According to r²SCAN+rVV10, a surface Rh atom (bonded to H and 9 Rh, and to C of the adsorbate; 0.1 Å above the adsorbate-free surface's top heavy atom) beside intact adsorbed CH2 on bare Rh(111) (coverage 1.01 per nm²) (remark: at best metastable, as a reacted form is lower) has a bond distance R(Rh–H) of 1.78 Å, a minimum bond distance r_min(Rh–Rh) of 2.64 Å, a longest Rh–Rh bond length of 2.73 Å and a surface–adsorbate Rh–C bond length of 2.16 Å.